Calculated properties

crystal & symmetry & case & theory & result \\
\hline
Ca$_{2}$MnPt$_{2}$ & Immm, no. 71 & - & PBEsol+DMFT at 600 K with a fixed double counting & magnetic-ion PDOS normalized to the total DOS at the poorer DMFT gap edge (0 when the gap is absent or determined by a wide band) 0.00 %; average long-lived magnetic moment of the Mn atoms from DMFT 3.86 Bohr magnetons \\
C$_{4}$HN$_{5}$ & P2$_{1}$/c, no. 14 & - & r2SCAN+D4 & modulus of elasticity in shear 8 GPa; E-modulus 20 GPa \\
Ba$_{3}$Sn$_{2}$ & P4$_{3}$2$_{1}$2, no. 96 & - & HSE06 & computed energy gap 0.8 eV \\
KO2 & Immm & - & r2SCAN & bulk modulus 27 GPa \\
GaOZr$_{3}$ & Cmcm, no. 63 & - & r2SCAN & modulus of elasticity in shear 78 GPa; E-modulus 199 GPa \\
CsI$_{3}$Mg & P6$_{3}$/mmc, no. 194 & - & r2SCAN & net magnetic moment μ 0.0 μB/atom \\
(111)-oriented fluorite-type F$_{2}$Ra surface & - & - & r2SCAN+rVV10 & ionization energy 7.4 eV \\
MnPt$_{6}$Sc & P4/mmm, no. 123 & - & r2SCAN & modulus of elasticity in shear 93 GPa; E-modulus 246 GPa \\
Ni6O7 & P-1 & (11-1) surface & r2SCAN & γ$_{surf}$ 1.2 J/m2 \\
O$_{4}$SnV & Cmmm, no. 65 & - & HSE06 & E$_{form}$ -2.1 eV per atom \\
FO$_{3}$PRb$_{2}$ & Pnma, no. 62 & - & r2SCAN & E$_{form}$ -2.6 eV per atom \\
GeIn$_{2}$S & I$\bar{4}$2d, no. 122 & - & HSE06 & E$_{form}$ -0.3 eV per atom \\
Al$_{3}$FeMn$_{2}$ & P4/mmm, no. 123 & - & r2SCAN & E$_{form}$ -0.3 eV per atom \\
(100)-oriented BeHg$_{2}$Te$_{3}$ surface & Imm2, no. 44 & - & r2SCAN & γ$_{surf}$ 0.2 J/m2 \\
CuGeZr$_{4}$ & I422, no. 97 & - & r2SCAN & volume per atom 20 Å³ per atom \\
Bi$_{3}$O$_{7}$Sb & P$\bar{1}$, no. 2 & - & r2SCAN+rVV10 & density ρ 8.79 g/cm^3; signed distance to the hull of all other phases (positive above) -10 meV atom⁻¹; cohesive energy per atom 4.21 eV per atom \\